DFT results

* pristine Pd(111), surface Pd atom (bonded to 9 Pd, and to O of the adsorbate; 0.1 Å above the adsorbate-free surface's top heavy atom) beside intact adsorbed MeOH, adsorbate coverage of 0.95 per nm²: PBEsol ΔSCF on r2SCAN+rVV10 geometries core-level Pd 3d5/2 binding energy (from the Fermi level, calibrated to one measured line) 334.96 eV, core-level Pd 3d5/2 binding-energy shift (relative to the substrate's own line) -0.13 eV